DFT results

We ran PBEsol on LiAlS2 in P3m1 and found that its atomic volume is 17 Å³/atom.